DFT results

HSE06@PBE gives KAgPdBr₄ (Pmmm) a calculated band gap of 2.10 eV.
DFT-PBE gives cubic potassium hexabromotellurate a formation energy of -1.11 eV per atom.